Crystal & System & Functional & Remark & Result \\
\hline
free pair of neutral platinum and mercury atoms & lowest-lying state found, measured from the free-atom dissociation limit & scalar-relativistic PBE0 & not checked against measurements & interaction energy (1 Å apart) 361.3 eV; interaction energy (1.1 Å apart) 231.8 eV \\
the reaction Al(C2H5)* + H* → Al* + C2H6* on Al-terminated Al3Ta(110) & - & rev-vdW-DF2 & this method puts whole depositions too far uphill & reaction energy (each species adsorbed separately) -0.65 eV \\
zinc- and titanium-codoped wurtzite GaN, with 8.33% and 8.33% of cation sites occupied, respectively & (0001) film, in-plane biaxial strain +2%, a single quasi-random Ga$_{40}$Zn$_{4}$Ti$_{4}$N$_{48}$ configuration & DFT-LDA & not checked against measurements & static permittivity perpendicular to c (at fixed strain) 11.36; static permittivity along c (at fixed strain) 13.22 \\
a-Al$_{2}$O$_{3}$ with a surface OH coverage of 7.2 per nm² & reaction Ru(tmm)(CO)3 → Ru(tmm)(CO)2* + CO (Ru(tmm)(CO)3 = tricarbonyl(trimethylenemethane)ruthenium) at a full inhibitor layer of bis(dimethylamino)dimethylsilane (bound by SiMe2(NMe2)2 + H* → SiC4H12N* + C2H7N; 1.8 per nm²), less one molecule per cell,, surface cell area 1.11 nm² & optB88-vdW//r2SCAN+rVV10 & not checked against measurements; an unconfirmed saddle; one patch of a glass that a learned potential made; the slab has a lower form & transition-state energy (relative to the separated reactants) 0.57 eV; activation barrier (from the adsorbed state) 1.54 eV; shift of the transition-state energy by the inhibitor (inhibited less uninhibited surface, each at its best site) 0.00 eV \\
hexagonal La$_{2}$O$_{3}$(0001) surface with a hydroxyl density of 10.0 OH/nm² & reaction HfCl4 → HfCl3* + Cl*, 1.20 nm² slab cell, gas phase at 10 Pa & transition-state theory on optB88-vdW//r2SCAN+rVV10 & r2SCAN+rVV10 missed its lab check on sticking probabilities; includes a rearrangement of the surface; other bonds change too; the slab has a lower form; the surface has many forms, and lower ones may exist & Arrhenius activation energy of the reaction from the adsorbed state (250 °C) 0.71 eV; log10 of the rate constant of the reaction from the adsorbed state in s⁻¹ (250 °C) 6.1; log10 of the forward rate per site in s⁻¹, ignoring the reverse reaction (250 °C) 4.1 \\
cluster of 4 Cu atoms on the bare monoclinic ZrO$_{2}$($\bar{1}$11) surface & lowest-energy 2D structure, lying flat & r2SCAN+rVV10 & - & shortest Cu-Cu distance within the cluster 2.25 Å; shortest distance to a surface O atom 1.86 Å; net Bader charge on the cluster 0.18 e; net Hirshfeld spin moment on the cluster 0.0 μB; adhesion energy against the free cluster frozen in this shape (positive if bound) 4.73 eV \\
gas-phase dissociation Ta(NtBu)(NEt2)⁻ → Ta(NEt2)⁻ + NtBu & - & ωB97M-V//ωB97X-D3(BJ) & not checked against measurements & dissociation energy at 0 K 6.34 eV \\
MoBr adsorbed on Si-terminated tetragonal MoSi2(112) precovered with 12.1 O per nm² & 1.24 nm² cell & RPBE//rev-vdW-DF2 & the same calculation in rev-vdW-DF2 missed its lab check on clean surfaces; the surface itself rearranges; the layer rearranges into a higher form than its reference, and a lower one may exist; the layer has a lower arrangement that the search missed; may include a further rebuilding of the surface & formation energy (against Mo(s), HBr(g) and H2(g)) 0.26 eV; change in adsorption energy from the clean surface (positive if weaker) 1.76 eV \\
elementary step MoO$_{2}$(NH)Cl* → MoO$_{2}$(HCl)N* on β-Mo$_{2}$N(001) with Mo/N termination & - & harmonic transition-state theory on r2SCAN+rVV10//rev-vdW-DF2 & the same calculation in rev-vdW-DF2 missed its lab check on barriers; the program warned about an electronic state & log10 of the forward rate constant in s⁻¹ (200 °C) -11.0; log10 of the forward rate constant in s⁻¹ (300 °C) -6.6; log10 of the forward rate constant in s⁻¹ (400 °C) -3.5 \\
α-cristobalite SiO$_{2}$(101) slab with 4.9 Si-H terminations per nm² of surface & reaction Ru(tmm)(CO)3 → Ru(tmm)(CO)2* + CO (Ru(tmm)(CO)3 = tricarbonyl(trimethylenemethane)ruthenium), 1.63 nm² slab cell, gas phase at 10 Pa & transition-state theory on HSE06-D3(BJ)//r2SCAN+rVV10 & r2SCAN+rVV10 missed its lab check on sticking probabilities; a higher saddle may lie on the way & log10 of the net rate per site in s⁻¹, ignoring competing reactions (150 °C) -16.4; log10 of the net rate per site in s⁻¹, ignoring competing reactions (250 °C) -13.1; log10 of the net rate per site in s⁻¹, ignoring competing reactions (350 °C) -10.9; log10 of the net rate per site in s⁻¹, ignoring competing reactions (450 °C) -9.2 \\
hydroxylated (111) surface of bixbyite In$_{2}$O$_{3}$ with 3.4 bridging OH groups per nm², following adsorption of 3.4 HF per nm² & 1.78 nm² supercell & RPBE//r2SCAN+rVV10 & a rebuilt layer, which a real surface needn't reach & shift of the vacuum level from the unmodified surface (against the potential deep in the slab) 1.53 eV \\
Mo(PF$_{3}$)$_{6}$(g) + 18 HCHO(g) → Mo(s) + 18 CO(g) + 6 PH$_{3}$(g) + 18 HF(g) & - & ωB97M(2) with measured sublimation enthalpies & the same calculation in ωB97M-V missed its lab check & reaction enthalpy at 298 K 11.45 eV \\